DFT results

r2SCAN gives a thin film exposing the (110) face of Zr3Te (ca. 10 Å thick, outermost tellurium exchanged for selenium) a density of states within about 0.2 eV of the Fermi level of 1.035 states/eV per atom.
r2SCAN predicts that a neutral O-site vacancy (site 3 of 3) in monoclinic PdSrPO5 (space group C2/c, #15) (32-site supercell) has a mean outward shift of the defect site's first shell of neighbours of -0.009 Å and a largest shift of a host atom of 0.824 Å.
LDA gives cubic Al12Re(0 0 1) surface (space group Im-3, #204) (7.5 Å thick film) (remark: doubtful) a density of states within about 0.2 eV of the Fermi level of 0.309 states/eV per atom.
rVV10 gives N at the S position (site 2 of 4) in trigonal ordered Hf0.5Ti0.5SSe (space group P3m1, #156) (site fraction 1/12) a substitution energy of 0.98 eV.
r2SCAN gives a thin film exposing the (10-11) face of Ni2PdCo2 (thickness t ≈ 9 Å (ordered-cell indices)) a work function of 4.58 eV.
rev-vdW-DF2 predicts that a neutral Y-site vacancy in cubic Ru4YLa (space group F-43m, #216) (24-atom simulation cell, with respect to the elemental phases) (remark: doubtful: it includes the strain energy of another functional's geometry) has a defect formation energy of 3.11 eV.
HSE06 predicts that orthorhombic U3CeB3C5 (space group Pmm2, #25) has a theoretical band gap of 0.00 eV.
r2SCAN predicts that monoclinic Ni8Co3(1 0 0) surface (space group C2/m, #12) (7.5 Å thick film) has a surface energy of 2.72 J/m².
r2SCAN predicts that orthorhombic ordered ScTe0.375Se0.625 (space group Imm2, #44) has a volume of 22.4 Å³ per atom.
SOGGA11 predicts that a neutral Ir-site vacancy (site 1 of 4) in tetragonal Ir9Ti2Sc (space group P4/mmm, #123) (48-site supercell) has a density of states within about 0.4 eV of the Fermi level of 0.852 states/eV per atom.
PET-OMAD-S (machine-learned potential) gives Ge at the Si position in orthorhombic WHfSi (space group Pnma, #62) (site fraction 1/8) a substitution energy of 0.53 eV.
rSCAN predicts that P at the C position (site 2 of 4) in orthorhombic ordered Sn0.125Si0.875C (space group Fmm2, #42) (with 12.5% phosphorus) has a theoretical widest gap near the Fermi level of 1.164 eV and a theoretical gap between filled and empty levels of 0.000 eV.
r2SCAN predicts that orthorhombic CuPt3Ca3 (space group Cmcm, #63) has a lattice constant a of 4.235 Å, a lattice constant b of 10.22 Å and a lattice constant c of 13.79 Å.
rVV10 gives trigonal PtSnHfS6 (space group P312, #149) an elastic constant C44 of 5.62 GPa.
HSE06 predicts that a neutral F-site vacancy (site 4 of 6) in triclinic Ag3SbF12 (space group P-1, #2) (32-site supercell) has a theoretical widest gap near the Fermi level of 0.698 eV, a theoretical gap between filled and empty levels of 0.499 eV and a largest spin moment on one atom of 0.597 μB.
PBEsol predicts that hexagonal AlFe3Sc2 (space group P63/mmc, #194) has a density of states within about 0.4 eV of the Fermi level of 0.926 states/eV per atom, a spin polarisation near the Fermi level of -11.59 %, a shear modulus (Hill average) of 52.90 GPa, a Young's modulus (Hill average) of 140.2 GPa, an elastic constant C11 of 218.3 GPa and an elastic constant C12 of 95.96 GPa.
mBEEF predicts that tetragonal OsCeSi3(1 0 0) surface (space group I4mm, #107) (12.5 Å thick film) has a work function of 4.35 eV.
r2SCAN+SOC gives Zr substituting for Ti in CaTiSb2 (space group R-3m) (1 in 7) (remark: doubtful: it includes the strain energy of another functional's geometry) a substitution energy of -0.68 eV.
HISS predicts that the (11-20) surface of BaOsF6 (space group R-3m) (7.5 Å film) has a net moment of 0.25 μB per atom.
MACE-MPA-0 (machine-learned potential) gives the (110) surface of Nb4Ru5Zn (space group P4/mmm) (8.9 Å film) a surface energy of 1.82 J/m².
AM05 gives monoclinic HfBi2FeO6(0 1 0) surface (space group P21/c, #14) (6.0 Å thick film) (remark: doubtful: it includes the strain energy of another functional's geometry) a surface energy of 0.71 J/m².
optB86b-vdW predicts that Ti2SiAs3 (space group P-4m2) has a density of states within about 0.4 eV of the Fermi level of 0.341 states/eV per atom.
HSE06 predicts that monoclinic HgSn5Se6(0 1 0) surface (space group C2/m, #12) (6.3 Å thick film) (remark: doubtful: this k-mesh is coarse for a metal) has a work function of 4.33 eV.
r2SCAN gives tetragonal NpNa4O5 (space group I4/m, #87) a largest spin moment on one atom of 1.257 μB.
PBEsol predicts that a neutral Te-site vacancy (site 3 of 5) in monoclinic GaCu4Te5 (space group Cm, #8) (30-site supercell) has a density of states within about 0.4 eV of the Fermi level of 0.553 states/eV per atom.
PET-OMat-S (machine-learned potential) gives tetragonal RuLaNAs (space group P4/nmm, #129) an energy of formation of -0.86 eV per atom.
r2SCAN predicts that the (110) surface of Co4Ni3 (space group Immm) (10.0 Å film) has a work function of 4.99 eV.
r2SCAN gives orthorhombic CuPt3Mn(0 0 1) surface (space group Cmcm, #63) (7.7 Å thick film) (remark: not the ground state) a surface energy of 2.01 J/m².
HSE06 predicts that rhombohedral Pu2LaB6C3 (space group R-3m, #166) (remark: not the ground state) has a density of states within about 0.4 eV of the Fermi level of 0.221 states/eV per atom, a spin polarisation near the Fermi level of 15.11 % and a largest spin moment on one atom of 4.346 μB.
HSE06 gives a free-standing 2D crystal of monoclinic LiSO3F (space group C2/m, #12) (thickness 1 layer) (remark: doubtful: it includes the strain energy of another functional's geometry) an energy of formation of -1.94 eV per atom.
r2SCAN gives a neutral Ni vacancy in NiCu4 (space group I4/mmm) (25-atom cell) a density of states within about 0.4 eV of the Fermi level of 0.487 states/eV per atom, a spin polarisation near the Fermi level of -18.00 % and a largest spin moment on one atom of 0.265 μB.
PBEsol predicts that tetragonal K2RbH2F(0 0 1) surface (space group I4/mmm, #139) (8.4 Å thick film) has an ionization potential of 3.95 eV.